DFT results

According to PBE+D2, ZnSnO2 (space group P4mm) (remark: doubtful) has a m_e* of 0.32 m₀.

At the GGA-PBEsol level, 2H-YCuO2 (space group P63/mmc) (at 6 GPa) (remark: doubtful) shows a m_e* of 0.77 m₀.